Task: estimate the DFT (LDA) result for 1T-HfTe2 [P-3m1].
Answer: softest optical mode frequency at q = 0 (negative if unstable) 105.8 cm⁻¹

Task: estimate the PET-OMAD-S+D3(BJ) (machine-learned potential) result for W2Mo2S7Se [Pm].
Answer: softest optical mode frequency at q = 0 (negative if unstable) 34.72 cm⁻¹

Task: estimate the PET-OMAD-S (machine-learned potential) result for GaAlAs2 [P3m1].
Answer: softest optical mode frequency at q = 0 (negative if unstable) 56.34 cm⁻¹

Task: estimate the SevenNet-l3i5 (machine-learned potential) result for SnSi3O8 [C2].
Answer: softest optical mode frequency at q = 0 (negative if unstable) 59.59 cm⁻¹

Task: estimate the SevenNet-l3i5 (machine-learned potential) result for Ba2Rh2N3F3 [Fmm2].
Answer: softest optical mode frequency at q = 0 (negative if unstable) -150.0 cm⁻¹

Task: estimate the DFT (r2SCAN) result for GaAl2Sb3 [Imm2].
Answer: softest optical mode frequency at q = 0 (negative if unstable) 64.67 cm⁻¹

Q: What does SevenNet-l3i5 (machine-learned potential) give for Gd2MnFeSi2 [P-4m2]?
A: The softest optical mode frequency at q = 0 (negative if unstable) is 98.50 cm⁻¹.

Task: estimate the DFT (r2SCAN) result for wurtzite indium mononitride [P63mc].
Answer: softest optical mode frequency at q = 0 (negative if unstable) 87.05 cm⁻¹

Task: estimate the PBE+D3(BJ) result for the tungsten molybdenum sulfide WMo3S8 [P-6m2] ((0001) biaxial strain, ε = +1%).
Answer: softest optical mode frequency at q = 0 (negative if unstable) 21.93 cm⁻¹, mean high-frequency relative permittivity 12.62 and isotropically averaged refractive index n(λ → ∞) 3.553

Q: What does PET-OMat-S (machine-learned potential) give for Ti4ZnGeC2 [P-6m2]?
A: The softest optical mode frequency at q = 0 (negative if unstable) is 85.60 cm⁻¹.

Q: What does PET-OMat-S (machine-learned potential) give for TaNbN2 [Pmma]?
A: The softest optical mode frequency at q = 0 (negative if unstable) is 137.0 cm⁻¹.

Q: What does MACE-MPA-0 (machine-learned potential) give for TiOSe [F-43m]?
A: The softest optical mode frequency at q = 0 (negative if unstable) is -96.14 cm⁻¹.

Task: estimate the MACE-MPA-0 (machine-learned potential) result for Hf5TiN6 [C2/m].
Answer: softest optical mode frequency at q = 0 (negative if unstable) 90.65 cm⁻¹

Q: What does GFN1-xTB (tight binding) give for Al4P2AsSb [Pmm2] (external pressure of 2 GPa)?
A: The softest optical mode frequency at q = 0 (negative if unstable) is -25.43 cm⁻¹.

Task: estimate the DFT (r2SCAN) result for 4H-Cu [P63/mmc].
Answer: softest optical mode frequency at q = 0 (negative if unstable) 82.16 cm⁻¹

Task: estimate the DFT (PBEsol) result for TiMo [Cmmm] (+2.25% shear strain between [100] and [010]).
Answer: softest optical mode frequency at q = 0 (negative if unstable) 174.8 cm⁻¹

Q: What does PET-MAD-S 1.6+D3(BJ) (machine-learned potential) give for the potassium sodium aluminum arsenide K2NaAlAs2 [Ibam]?
A: The softest optical mode frequency at q = 0 (negative if unstable) is 81.23 cm⁻¹.

Task: estimate the PET-OMat-S (machine-learned potential) result for the calcium indium manganese oxide Ca4In2Mn2O11 [P4/mmm] (remark: not the ground state).
Answer: softest optical mode frequency at q = 0 (negative if unstable) -239.5 cm⁻¹

When unstrained MgO (Fm-3m) is measured, the refractive index is 1.7 (approximate). When unstrained MgO (NaCl type, Fm-3m) is measured, the electronic permittivity is 2.95 (infrared reflectivity oscillator fit).
Task: estimate the DFT (LDA) result for rock-salt magnesium monoxide ((111) biaxial strain, ε = +3%).
Answer: softest optical mode frequency at q = 0 (negative if unstable) 360.2 cm⁻¹, mean high-frequency relative permittivity 3.249, isotropically averaged refractive index n(λ → ∞) 1.803 and Δn (n_e − n_o) -0.017

Q: What does MACE-MPA-0 (machine-learned potential) give for HfTa3C2As2 [P3m1]?
A: The softest optical mode frequency at q = 0 (negative if unstable) is 50.90 cm⁻¹.

Q: What does PET-OMat-S (machine-learned potential) give for intermetallic IrCu [P-6m2]?
A: The softest optical mode frequency at q = 0 (negative if unstable) is 95.07 cm⁻¹.

Task: estimate the PET-OMAD-S (machine-learned potential) result for the indium scandium nitride InScN2 [Cm].
Answer: softest optical mode frequency at q = 0 (negative if unstable) 92.62 cm⁻¹

Task: estimate the DFT (PBE) result for Mg2Cd2Se3Te [P3m1] ((0001) biaxial strain, ε = +3.6%).
Answer: softest optical mode frequency at q = 0 (negative if unstable) 31.02 cm⁻¹

Q: What does DFT (PBE) give for K2PtC2 [P-3m1]?
A: The softest optical mode frequency at q = 0 (negative if unstable) is 51.91 cm⁻¹.

Q: What does DFT (PBEsol) give for LaSO [Cmce] (uniaxial strain ε = +0.75% along [100])?
A: The softest optical mode frequency at q = 0 (negative if unstable) is 51.29 cm⁻¹.

Q: What does PET-OMAD-S (machine-learned potential) give for fluorite-type lutetium dihydride ((110) biaxial strain, ε = +0.75%)?
A: The softest optical mode frequency at q = 0 (negative if unstable) is 1000 cm⁻¹.

Q: What does PET-MAD-S 1.6 (machine-learned potential) give for BaZrSb6 [C2/m]?
A: The softest optical mode frequency at q = 0 (negative if unstable) is -61.66 cm⁻¹.

Q: What does DFT (PBEsol) give for the scandium indium gallium nitride Sc3InGa2N6 [P3m1] ((0001) biaxial strain, ε = -2.4%)?
A: The softest optical mode frequency at q = 0 (negative if unstable) is 78.12 cm⁻¹, the mean high-frequency relative permittivity is 9.507 and the isotropically averaged refractive index n(λ → ∞) is 3.083.

Q: What does SevenNet-l3i5 (machine-learned potential) give for WMo2 [Fmmm] (-0.75% biaxial strain in the (001) plane)?
A: The softest optical mode frequency at q = 0 (negative if unstable) is 81.94 cm⁻¹.

Task: estimate the WC result for zinc-blende ZnS [F-43m] (under +4.5% shear between [110] and [001]).
Answer: softest optical mode frequency at q = 0 (negative if unstable) 284.7 cm⁻¹

Task: estimate the DFT (PBEsol) result for Hf2PbSiO8 [I-4m2].
Answer: softest optical mode frequency at q = 0 (negative if unstable) -80.99 cm⁻¹, mean high-frequency relative permittivity 4.899, isotropically averaged refractive index n(λ → ∞) 2.213 and Δn (n_e − n_o) 0.238

Q: What does DFT (PBEsol) give for chalcopyrite ZnSnP2 [I-42d]?
A: The softest optical mode frequency at q = 0 (negative if unstable) is 78.80 cm⁻¹.